KW<sub>4</sub>O<sub>8</sub> [I4/m] by r2SCAN => root-mean-square Fermi speed ⟨v_F²⟩^(1/2) 2.29 10⁵ m/s